Simulation summary

Calculations on F at an interstitial site next to C on a lattice site in Si (M$_{tot}$ = 0 μ_B at q = +1, M$_{tot}$ = 1 μ_B at q = 0) with DD-r2SCAN (remark: one charge is never the lowest (negative U); from an extrapolated curve; such values missed their lab check) yield an E$_{rel}$ (q = 0, from the q = +1 geometry) of 0.12 eV and an electron–phonon coupling strength (Huang–Rhys factor) in charge state 0, from the geometry of charge state +1 of 5.0.